Computed values

Crystal  Symmetry  Case  Method  Remark  Result
trigonal Ti4Nb2N7  P-3m1  -  r²SCAN  -  mean atomic volume 9.9 Å3/atom
hexagonal Al3TaW3N8  P63/mmc  (0001) face  r²SCAN  -  work function φ 4.20 eV
D019 Ni3In  -  (10-10) face  r2SCAN+rVV10  -  work function φ 4.45 eV
monoclinic Co3Rh  C2/m  -  r²SCAN  -  magnetization M 1.68 μ_B/atom
monoclinic C16H17O2N  P21  -  r2SCAN+D4  -  incompressibility 11 GPa
hexagonal ThFe3Hg2  P6/mmm  (10-11) face  r²SCAN  perhaps lowered by a distortion  γ_surf 0.92 J/m^2
cubic PtInPb  F-43m  -  r²SCAN  -  ΔHf -0.41 eV atom⁻¹
Mg2Hg8SeS9  P1  -  DD-RSH-CAM with spin-orbit coupling  -  computed lowest direct band-to-band transition energy minus band gap in DD-RSH-CAM 0.16 eV
Ba2B2O5  P21/c  -  r²SCAN  -  modulus of elasticity in shear 19 GPa; Young's modulus of elasticity 52 GPa
hexagonal Mg3RuI8  P63mc  -  HSE06+D3  -  ΔHf -0.96 eV atom⁻¹
GdCu18In9Ga8O36  P3m1  -  r²SCAN  -  ΔHf -1.42 eV atom⁻¹
arsenopyrite-type iridium dinitride  -  (001) face  r2SCAN+rVV10  -  CBM depth below vacuum (semi-local functional) 4.55 eV; semi-local DFT ionization potential (IP) 5.08 eV
tetragonal MgAl2SiN4  I-42m  -  r²SCAN  -  ρ 3.21 g/cm^3; formation energy with respect to competing phases 43 meV/atom; cohesive energy 5.55 eV atom⁻¹
trigonal Na2HfP2  P-3m1  -  r²SCAN  -  surface energy weighted by Wulff facet area fractions 0.26 J/m^2; area fraction of the dominant facet family in the Wulff shape 57 %; flatness of the Wulff construction 2.8; crystal elongation from the Wulff construction 1; degree of sphericity of the equilibrium crystal habit 0.75; formation energy of a 5 nm nanoparticle -0.723 eV atom⁻¹
monoclinic MgCdZnS3  Cc  -  HSE06  -  computed band-gap energy 3.36 eV
Ba2ZrNbO6  P-6m2  -  HSE06  -  computed band-gap energy 1.74 eV
Ta3WNi2N  P4mm  -  r²SCAN  -  modulus of elasticity in shear 60 GPa; Young's modulus of elasticity 168 GPa
orthorhombic ZnMoTeO6  P21212  -  r2SCAN+D4  -  E_exf 28.8 meV/Å^2; exfoliation energy excluding the vdW contribution 14.8 meV/Å^2
monoclinic HoErOs2B4  P21/m  (10-1) face  r2SCAN+rVV10  -  γ_surf 2.38 J/m^2
rhombohedral thallium fluorosilicate  R-3m  (10-11) face  r²SCAN  -  γ_surf 0.15 J/m^2
trigonal HfTa2Co2CuInSn2  P3m1  (10-12) face, spin-restricted  r²SCAN  may be polar  γ_surf 2.04 J/m^2
orthorhombic ordered Mg0.5Zn0.5BeTe2  C2221  -  HSE06 with spin-orbit coupling where it matters, averaged at 300 K, over all directions  -  direction-averaged hole mass from HSE06 0.56 m0
ScPt5Si  P4/mmm  -  r²SCAN  -  ΔHf -1.02 eV atom⁻¹
palmierite-type strontium orthovanadate  -  (10-11) face  HSE06, as a correction to r2SCAN  about 1.9 eV more on a face of like energy; the crystal distorts in a learned potential  EA (HSE06) 0.70 eV; ionization energy (HSE06) 5.98 eV